First-principles data

harmonic transition-state theory on optB88-vdW//rev-vdW-DF2 run on surface reaction H₂O(ads) + O(ads) → 2 OH(ads) on Al-terminated RuAl(100) (remark: the same calculation in rev-vdW-DF2 missed its lab check on barriers; no saddle, as the path falls straight to the products) finished: log10 of the forward rate coefficient in s⁻¹ per surface site at 200 °C, for unit coverages of the reactants = 13.0, log10 of the forward rate coefficient in s⁻¹ per surface site at 300 °C, for unit coverages of the reactants = 13.1, log10 of the forward rate coefficient in s⁻¹ per surface site at 400 °C, for unit coverages of the reactants = 13.1, log10 of the reverse rate coefficient in s⁻¹ per surface site at 300 °C, for unit coverages of the reacting species = 4.7
ωB97X-D3(BJ) run on gaseous PhCOOH⁻, doublet, anion of: benzoic acid finished: shortest C–O bond length = 1.251 Å, longest bonded C–O distance = 1.407 Å, r(O–H) = 0.967 Å, shortest bond distance r(C–C) = 1.381 Å, bond length r_max(C–C) = 1.444 Å, shortest C–H bond length = 1.093 Å
r2SCAN + spin-orbit coupling run on Cu5Sn2S7 [C2], r2SCAN structure, axes b < c < a finished: ratio λ/⟨σ⟩ of mean free path to direction-averaged conductivity (constant λ) = 36.9 ×10⁻¹⁶ Ω m²
r2SCAN+rVV10 run on initially unpassivated molybdenum (110) surface with fluorine adsorbed to an areal density of 7.2 atoms/nm², lateral cell area of 0.84 nm² finished: mean net atomic charge (Bader) of added F with 3 Mo neighbors = -0.75 e, mean F-Mo bond distance for added F coordinated to 3 Mo = 2.253 Å
r2SCAN ΔSCF on r2SCAN+rVV10 geometries run on clean Rh(111), Al atom (in AlCl2; bonded to 2 Cl, and to 3 Rh of the surface) of the adsorbed product of the step AlCl3 → AlCl2* + Cl*, areal coverage of 1.01 per square nanometer (remark: not checked against measurements; the product may have lower forms) finished: XPS chemical shift of Al 2p3/2 vs. Al bonded to 3 Cl in AlCl₃(g) (adsorbate-free surface work function added) = -4.49 eV, initial-state (IS) shift of the Al 2p3/2 core-electron binding energy from that of Al attached to 3 Cl in gaseous AlCl₃, corrected by adding the adsorbate-free surface's work function = -1.29 eV, screening contribution to the Al 2p3/2 binding energy shift with respect to Al bound to 3 Cl in gaseous AlCl₃, with the work function of the adsorbate-free surface added = -3.20 eV
harmonic transition-state theory on RPBE//rev-vdW-DF2 run on H atom transfer from adsorbed CNH₂ to the Al-terminated Al₃Ti(110) surface, leaving CNH* finished: 200 °C forward rate constant, log10(k/s⁻¹) = 2.9, 300 °C forward rate constant, log10(k/s⁻¹) = 4.7, 400 °C forward rate constant, log10(k/s⁻¹) = 6.0, log10 of the reverse rate coefficient in s⁻¹ per surface site at 300 °C, for unit coverages of the reacting species = 5.1
ωB97M(2)//PBE0-D3(BJ) run on the gas-phase reaction Ru(MeCp)(dmpd) + NH3 → Ru(MeCp)(NH2) + Hdmpd, dmpd: 2,4-dimethylpentadienyl (remark: not checked against measurements) finished: ΔrH(298 K) = 241.7 kJ/mol
r2SCAN ΔSCF on r2SCAN+rVV10 geometries run on Ru(0001) slab with an ordered (2×2) overlayer of O adatoms in threefold hcp positions (¼ monolayer), Se atom (bonded to 2 H, and to Ru of the surface) of intact adsorbed H2Se, areal coverage of 0.99 per square nanometer (remark: its lab check passed, but had no case like this; its calibration, in a metal, may not carry over; at best metastable, as a reacted form is lower) finished: Se 3d5/2 XPS peak position on a Fermi-referenced binding-energy scale calibrated with one measured line = 56.01 eV
ωB97M-V//ωB97X-D3(BJ) run on gas-phase dissociation Ru(allyl)Br(CO)⁻ → RuBr(CO) + allyl⁻ (remark: not checked against measurements; a ground state's spin is unsure) finished: dissociation energy at 0 K = 4.50 eV
transition-state theory on ωB97M-V//r2SCAN+rVV10 run on clean rutile TiO₂(110) surface, etch step CH3Cl(g) → CH3 (on 1 O) + Cl (on 1 Ti) (CH3Cl breaking its C-Cl bond), lateral cell area of 1.15 nm² (remark: not checked against measurements; sensitive to the slab's thickness) finished: log10 of the pseudo-first-order rate constant in s⁻¹ per free site, from the gas at 1 Torr and 250 °C = -10.6, log10 of the pseudo-first-order rate constant in s⁻¹ per free site, from the gas at 1 Torr and 600 °C = -5.5, log10(k/s⁻¹) from the adsorbed state at 25 °C = -20.3, log10(k/s⁻¹) from the adsorbed state at 250 °C = -6.5, log10(k/s⁻¹) from the adsorbed state at 600 °C = 0.9
transition-state theory on rev-vdW-DF2//r2SCAN+rVV10 run on TiN(100) (clean surface), RuO4 adsorbed on a full inhibitor layer of thiophene (bound by thiophene → C4H3S* + ½ H2; 3.9 per nm²), less one molecule per cell,, lateral cell area: 1.78 nm² (remark: not checked against measurements; its electronic state is in doubt; with estimated vibrations) finished: Arrhenius activation energy Ea,des for desorption of the intact molecule, T = 250 °C = 3.97 eV, log10 of the rate coefficient for molecular desorption in s⁻¹ at 150 °C = -29.5, log10 of the rate coefficient for molecular desorption in s⁻¹ at 250 °C = -20.4, log10 of the rate coefficient for molecular desorption in s⁻¹ at 350 °C = -14.3
rev-vdW-DF2 on r2SCAN+rVV10 geometries run on amorphous SiO2, reaction Si-O + HCl → Si-Cl + H-O of one molecule with one Si-O bond, mean over 3 typical bonds (remark: barely checked against measurements; a learned potential made the glass; probably about 0.2 eV too low, to judge by coupled cluster on molecules; at some sites the attacked bond doesn't fully break) finished: TS energy (relative to the isolated molecule and bare glass) = 1.50 eV, barrier to reaction from the molecule's energetically most favourable state beside the bond = 1.69 eV